At the r2SCAN+SOC level, holes in α-Zn3(PO4)2 (C2/c) shows a Seebeck coefficient α for a doping density of 1e+18/cm³ at 900 K of 829 μV K⁻¹, a Seebeck coefficient α for a doping density of 1e+19/cm³ at 900 K of 630 μV K⁻¹, a Seebeck coefficient α for a doping density of 1e+20/cm³ at 900 K of 433 μV K⁻¹ and a Seebeck coefficient α for a doping density of 1e+21/cm³ at 900 K of 240 μV K⁻¹.
According to HSE06+SOC, holes in tetragonal lutetium orthoaluminate (I4/mcm) has a Seebeck coefficient α for a doping density of 1e+18/cm³ at 900 K of 907 μV K⁻¹, a Seebeck coefficient α for a doping density of 1e+19/cm³ at 900 K of 709 μV K⁻¹, a Seebeck coefficient α for a doping density of 1e+20/cm³ at 900 K of 511 μV K⁻¹ and a Seebeck coefficient α for a doping density of 1e+21/cm³ at 900 K of 313 μV K⁻¹.
According to HSE06+SOC, conduction electrons in alpha-lithium alanate has a Seebeck coefficient α for a doping density of 1e+18/cm³ at 900 K of -711 μV K⁻¹, a Seebeck coefficient α for a doping density of 1e+19/cm³ at 900 K of -513 μV K⁻¹, a Seebeck coefficient α for a doping density of 1e+20/cm³ at 900 K of -320 μV K⁻¹ and a Seebeck coefficient α for a doping density of 1e+21/cm³ at 900 K of -153 μV K⁻¹.
According to r2SCAN+SOC, holes in hexagonal trisodium bismuthide (P6_3/mmc) (remark: The undoped crystal's own electrons and holes change the coefficient by 10 μV/K or more up to 10¹⁹ per cm³ at 300 K, up to 10²⁰ at 600 K and up to 10²⁰ at 900 K, and the second set's often at heavier doping and lower temperature too. Those values, of which some even have their sign reversed, hang on the gap, and on giving electrons and holes the same relaxation time. r2SCAN can close a real gap. HSE06 gives these bands a gap of 0.02 eV) has a Seebeck coefficient α for a doping density of 1e+18/cm³ at 900 K of -54 μV K⁻¹, a Seebeck coefficient α for a doping density of 1e+19/cm³ at 900 K of -21 μV K⁻¹, a Seebeck coefficient α for a doping density of 1e+20/cm³ at 900 K of 174 μV K⁻¹ and a Seebeck coefficient α for a doping density of 1e+21/cm³ at 900 K of 114 μV K⁻¹.
At the r2SCAN+SOC level, electrons in CeHf3O8 (P1) (remark: The electrons are so heavy that they may hop rather than move in bands, which the calculation assumes) shows a Seebeck coefficient α for a doping density of 1e+18/cm³ at 900 K of -877 μV K⁻¹, a Seebeck coefficient α for a doping density of 1e+19/cm³ at 900 K of -680 μV K⁻¹, a Seebeck coefficient α for a doping density of 1e+20/cm³ at 900 K of -482 μV K⁻¹ and a Seebeck coefficient α for a doping density of 1e+21/cm³ at 900 K of -283 μV K⁻¹.
According to r2SCAN+SOC, holes in wurtz-kesterite ZnAg2SiS4 has a Seebeck coefficient α for a doping density of 1e+18/cm³ at 900 K of 780 μV K⁻¹, a Seebeck coefficient α for a doping density of 1e+19/cm³ at 900 K of 582 μV K⁻¹, a Seebeck coefficient α for a doping density of 1e+20/cm³ at 900 K of 387 μV K⁻¹ and a Seebeck coefficient α for a doping density of 1e+21/cm³ at 900 K of 207 μV K⁻¹.
According to HSE06+SOC, holes in monoclinic Mg2Si2AsP3 (C2) has a Seebeck coefficient α for a doping density of 1e+18/cm³ at 900 K of 726 μV K⁻¹, a Seebeck coefficient α for a doping density of 1e+19/cm³ at 900 K of 529 μV K⁻¹, a Seebeck coefficient α for a doping density of 1e+20/cm³ at 900 K of 339 μV K⁻¹ and a Seebeck coefficient α for a doping density of 1e+21/cm³ at 900 K of 169 μV K⁻¹.
At the r2SCAN+SOC level, electrons in KNaTe (Pnma) shows a Seebeck coefficient α for a doping density of 1e+18/cm³ at 900 K of -456 μV K⁻¹, a Seebeck coefficient α for a doping density of 1e+19/cm³ at 900 K of -263 μV K⁻¹ and a Seebeck coefficient α for a doping density of 1e+20/cm³ at 900 K of -102 μV K⁻¹.
At the HSE06+SOC level, conduction electrons in trigonal NbTaCaO6 (P-31c) shows a Seebeck coefficient α for a doping density of 1e+18/cm³ at 900 K of -887 μV K⁻¹, a Seebeck coefficient α for a doping density of 1e+19/cm³ at 900 K of -688 μV K⁻¹, a Seebeck coefficient α for a doping density of 1e+20/cm³ at 900 K of -490 μV K⁻¹ and a Seebeck coefficient α for a doping density of 1e+21/cm³ at 900 K of -296 μV K⁻¹.
At the r2SCAN+SOC level, conduction electrons in tetragonal ZnCd2Hg2Te5 (I-4m2) (remark: The undoped crystal's own electrons and holes change the coefficient by 10 μV/K or more up to 10¹⁸ per cm³ at 600 K and up to 10¹⁸ at 900 K, and the second set's often at heavier doping and lower temperature too. Those values hang on the gap, and on giving electrons and holes the same relaxation time. r2SCAN usually makes a gap too narrow. HSE06 gives these bands a gap of 0.60 eV) shows a Seebeck coefficient α for a doping density of 1e+18/cm³ at 900 K of -153 μV K⁻¹ and a Seebeck coefficient α for a doping density of 1e+19/cm³ at 900 K of -123 μV K⁻¹.
At the r2SCAN+SOC level, holes in BiB4O6(OH)3 (P-1) shows a Seebeck coefficient α for a doping density of 1e+18/cm³ at 900 K of 768 μV K⁻¹, a Seebeck coefficient α for a doping density of 1e+19/cm³ at 900 K of 569 μV K⁻¹, a Seebeck coefficient α for a doping density of 1e+20/cm³ at 900 K of 371 μV K⁻¹ and a Seebeck coefficient α for a doping density of 1e+21/cm³ at 900 K of 172 μV K⁻¹.
At the HSE06+SOC level, electrons in Cs2Te2 (Pbam) shows a Seebeck coefficient α for a doping density of 1e+18/cm³ at 900 K of -724 μV K⁻¹, a Seebeck coefficient α for a doping density of 1e+19/cm³ at 900 K of -526 μV K⁻¹, a Seebeck coefficient α for a doping density of 1e+20/cm³ at 900 K of -329 μV K⁻¹ and a Seebeck coefficient α for a doping density of 1e+21/cm³ at 900 K of -144 μV K⁻¹.
At the r2SCAN+SOC level, electrons in Zn2AlAsO6 (C2/c) shows a Seebeck coefficient α for a doping density of 1e+18/cm³ at 900 K of -491 μV K⁻¹, a Seebeck coefficient α for a doping density of 1e+19/cm³ at 900 K of -296 μV K⁻¹ and a Seebeck coefficient α for a doping density of 1e+20/cm³ at 900 K of -124 μV K⁻¹.
According to HSE06+SOC, conduction electrons in tetragonal digallium pentatelluride (I4/m) has a Seebeck coefficient α for a doping density of 1e+18/cm³ at 900 K of -655 μV K⁻¹, a Seebeck coefficient α for a doping density of 1e+19/cm³ at 900 K of -458 μV K⁻¹, a Seebeck coefficient α for a doping density of 1e+20/cm³ at 900 K of -271 μV K⁻¹ and a Seebeck coefficient α for a doping density of 1e+21/cm³ at 900 K of -123 μV K⁻¹.
At the r2SCAN+SOC level, holes in BaZrTeO6 (P-31c) shows a Seebeck coefficient α for a doping density of 1e+18/cm³ at 900 K of 813 μV K⁻¹, a Seebeck coefficient α for a doping density of 1e+19/cm³ at 900 K of 615 μV K⁻¹, a Seebeck coefficient α for a doping density of 1e+20/cm³ at 900 K of 416 μV K⁻¹ and a Seebeck coefficient α for a doping density of 1e+21/cm³ at 900 K of 220 μV K⁻¹.
At the r2SCAN+SOC level, conduction electrons in orthorhombic MgBaSe2 (Cmcm) shows a Seebeck coefficient α for a doping density of 1e+18/cm³ at 900 K of -544 μV K⁻¹, a Seebeck coefficient α for a doping density of 1e+19/cm³ at 900 K of -348 μV K⁻¹ and a Seebeck coefficient α for a doping density of 1e+20/cm³ at 900 K of -165 μV K⁻¹.
At the r2SCAN+SOC level, holes in cubic scandium(III) nitride (remark: The undoped crystal's own electrons and holes change the coefficient by 10 μV/K or more up to 10¹⁹ per cm³ at 600 K and up to 10²⁰ at 900 K, and the second set's often at heavier doping and lower temperature too. Those values, of which some even have their sign reversed, hang on the gap, and on giving electrons and holes the same relaxation time. r2SCAN usually makes a gap too narrow. HSE06 gives these bands a gap of 0.91 eV) shows a Seebeck coefficient α for a doping density of 1e+18/cm³ at 900 K of -73 μV K⁻¹, a Seebeck coefficient α for a doping density of 1e+19/cm³ at 900 K of 31 μV K⁻¹, a Seebeck coefficient α for a doping density of 1e+20/cm³ at 900 K of 230 μV K⁻¹ and a Seebeck coefficient α for a doping density of 1e+21/cm³ at 900 K of 96 μV K⁻¹.
At the r2SCAN+SOC level, holes in HfB2O5 (P21/c) shows a Seebeck coefficient α for a doping density of 1e+18/cm³ at 900 K of 861 μV K⁻¹, a Seebeck coefficient α for a doping density of 1e+19/cm³ at 900 K of 663 μV K⁻¹, a Seebeck coefficient α for a doping density of 1e+20/cm³ at 900 K of 464 μV K⁻¹ and a Seebeck coefficient α for a doping density of 1e+21/cm³ at 900 K of 267 μV K⁻¹.
According to r2SCAN+SOC, conduction electrons in monoclinic NbScMg2N4 (P2/m) (remark: The undoped crystal's own electrons and holes change the coefficient by 10 μV/K or more up to 10¹⁸ per cm³ at 600 K and up to 10¹⁹ at 900 K, and the second set's often at heavier doping and lower temperature too. Those values hang on the gap, and on giving electrons and holes the same relaxation time. r2SCAN usually makes a gap too narrow. HSE06 gives these bands a gap of 1.08 eV) has a Seebeck coefficient α for a doping density of 1e+18/cm³ at 900 K of -152 μV K⁻¹, a Seebeck coefficient α for a doping density of 1e+19/cm³ at 900 K of -301 μV K⁻¹, a Seebeck coefficient α for a doping density of 1e+20/cm³ at 900 K of -181 μV K⁻¹ and a Seebeck coefficient α for a doping density of 1e+21/cm³ at 900 K of -74 μV K⁻¹.
At the r2SCAN+SOC level, conduction electrons in trigonal VAgTeO6 (P-31c) (remark: The undoped crystal's own electrons and holes change the coefficient by 10 μV/K or more up to 10¹⁹ per cm³ at 300 K, up to 10²⁰ at 600 K and up to 10²⁰ at 900 K, and the second set's often at heavier doping and lower temperature too. Those values hang on the gap, and on giving electrons and holes the same relaxation time. r2SCAN usually makes a gap too narrow. HSE06 gives these bands a gap of 1.08 eV) shows a Seebeck coefficient α for a doping density of 1e+18/cm³ at 900 K of -57 μV K⁻¹, a Seebeck coefficient α for a doping density of 1e+19/cm³ at 900 K of -61 μV K⁻¹, a Seebeck coefficient α for a doping density of 1e+20/cm³ at 900 K of -89 μV K⁻¹ and a Seebeck coefficient α for a doping density of 1e+21/cm³ at 900 K of -98 μV K⁻¹.
According to r2SCAN+SOC, holes in Sr3Al2WO9 (P-3m1) has a Seebeck coefficient α for a doping density of 1e+18/cm³ at 900 K of 828 μV K⁻¹, a Seebeck coefficient α for a doping density of 1e+19/cm³ at 900 K of 630 μV K⁻¹, a Seebeck coefficient α for a doping density of 1e+20/cm³ at 900 K of 433 μV K⁻¹ and a Seebeck coefficient α for a doping density of 1e+21/cm³ at 900 K of 244 μV K⁻¹.
According to HSE06+SOC, conduction electrons in monoclinic NbGaCa2O6 (C2/m) has a Seebeck coefficient α for a doping density of 1e+18/cm³ at 900 K of -785 μV K⁻¹, a Seebeck coefficient α for a doping density of 1e+19/cm³ at 900 K of -587 μV K⁻¹, a Seebeck coefficient α for a doping density of 1e+20/cm³ at 900 K of -391 μV K⁻¹ and a Seebeck coefficient α for a doping density of 1e+21/cm³ at 900 K of -209 μV K⁻¹.
According to HSE06+SOC, conduction electrons in tetragonal ZnCdMg2Se4 (I-42m) has a Seebeck coefficient α for a doping density of 1e+18/cm³ at 900 K of -414 μV K⁻¹, a Seebeck coefficient α for a doping density of 1e+19/cm³ at 900 K of -224 μV K⁻¹ and a Seebeck coefficient α for a doping density of 1e+20/cm³ at 900 K of -79 μV K⁻¹.
According to HSE06+SOC, holes in monoclinic Ge4Te3S (P2/c) has a Seebeck coefficient α for a doping density of 1e+18/cm³ at 900 K of 255 μV K⁻¹, a Seebeck coefficient α for a doping density of 1e+19/cm³ at 900 K of 407 μV K⁻¹, a Seebeck coefficient α for a doping density of 1e+20/cm³ at 900 K of 251 μV K⁻¹ and a Seebeck coefficient α for a doping density of 1e+21/cm³ at 900 K of 99 μV K⁻¹.
At the HSE06+SOC level, conduction electrons in orthorhombic CaSrSi (Pnma) shows a Seebeck coefficient α for a doping density of 1e+18/cm³ at 900 K of -465 μV K⁻¹, a Seebeck coefficient α for a doping density of 1e+19/cm³ at 900 K of -341 μV K⁻¹, a Seebeck coefficient α for a doping density of 1e+20/cm³ at 900 K of -181 μV K⁻¹ and a Seebeck coefficient α for a doping density of 1e+21/cm³ at 900 K of -101 μV K⁻¹.
At the r2SCAN+SOC level, electrons in Y3Si6N11 (P4bm) shows a Seebeck coefficient α for a doping density of 1e+18/cm³ at 900 K of -758 μV K⁻¹, a Seebeck coefficient α for a doping density of 1e+19/cm³ at 900 K of -559 μV K⁻¹, a Seebeck coefficient α for a doping density of 1e+20/cm³ at 900 K of -361 μV K⁻¹ and a Seebeck coefficient α for a doping density of 1e+21/cm³ at 900 K of -162 μV K⁻¹.
According to r2SCAN+SOC, conduction electrons in monoclinic dibarium titanate has a Seebeck coefficient α for a doping density of 1e+18/cm³ at 900 K of -751 μV K⁻¹, a Seebeck coefficient α for a doping density of 1e+19/cm³ at 900 K of -553 μV K⁻¹, a Seebeck coefficient α for a doping density of 1e+20/cm³ at 900 K of -358 μV K⁻¹ and a Seebeck coefficient α for a doping density of 1e+21/cm³ at 900 K of -179 μV K⁻¹.
According to HSE06+SOC, conduction electrons in monoclinic Ca2AsPO7 (Cm) has a Seebeck coefficient α for a doping density of 1e+18/cm³ at 900 K of -560 μV K⁻¹, a Seebeck coefficient α for a doping density of 1e+19/cm³ at 900 K of -364 μV K⁻¹ and a Seebeck coefficient α for a doping density of 1e+20/cm³ at 900 K of -178 μV K⁻¹.
At the r2SCAN+SOC level, holes in monoclinic PdAgO2 (P2/m) (remark: The undoped crystal's own electrons and holes change the coefficient by 10 μV/K or more up to 10¹⁸ per cm³ at 300 K, up to 10²⁰ at 600 K and up to 10²¹ at 900 K, and the second set's often at heavier doping and lower temperature too. Those values, of which some even have their sign reversed, hang on the gap, and on giving electrons and holes the same relaxation time. r2SCAN usually makes a gap too narrow. HSE06 gives these bands a gap of 1.23 eV) shows a Seebeck coefficient α for a doping density of 1e+18/cm³ at 900 K of -114 μV K⁻¹, a Seebeck coefficient α for a doping density of 1e+19/cm³ at 900 K of -102 μV K⁻¹, a Seebeck coefficient α for a doping density of 1e+20/cm³ at 900 K of 25 μV K⁻¹ and a Seebeck coefficient α for a doping density of 1e+21/cm³ at 900 K of 162 μV K⁻¹.
According to r2SCAN+SOC, holes in BaSnF6 (R-3) (remark: The holes are so heavy that they may hop rather than move in bands, which the calculation assumes) has a Seebeck coefficient α for a doping density of 1e+18/cm³ at 900 K of 959 μV K⁻¹, a Seebeck coefficient α for a doping density of 1e+19/cm³ at 900 K of 761 μV K⁻¹, a Seebeck coefficient α for a doping density of 1e+20/cm³ at 900 K of 562 μV K⁻¹ and a Seebeck coefficient α for a doping density of 1e+21/cm³ at 900 K of 364 μV K⁻¹.
According to r2SCAN+SOC, conduction electrons in 1T-hafnium(IV) telluride (P-3m1) (remark: The undoped crystal's own electrons and holes change the coefficient by 10 μV/K or more up to 10²¹ per cm³ at 300 K, up to 10²¹ at 600 K and up to 10²¹ at 900 K, and the second set's often at heavier doping and lower temperature too. Those values hang on the overlap, and on giving electrons and holes the same relaxation time. r2SCAN can close a real gap. HSE06 gives these bands no gap) has a Seebeck coefficient α for a doping density of 1e+18/cm³ at 900 K of -43 μV K⁻¹, a Seebeck coefficient α for a doping density of 1e+19/cm³ at 900 K of -44 μV K⁻¹, a Seebeck coefficient α for a doping density of 1e+20/cm³ at 900 K of -49 μV K⁻¹ and a Seebeck coefficient α for a doping density of 1e+21/cm³ at 900 K of -67 μV K⁻¹.
At the r2SCAN+SOC level, conduction electrons in monoclinic CsAlF4·2H2O (C2/c) shows a Seebeck coefficient α for a doping density of 1e+18/cm³ at 900 K of -549 μV K⁻¹, a Seebeck coefficient α for a doping density of 1e+19/cm³ at 900 K of -352 μV K⁻¹ and a Seebeck coefficient α for a doping density of 1e+20/cm³ at 900 K of -167 μV K⁻¹.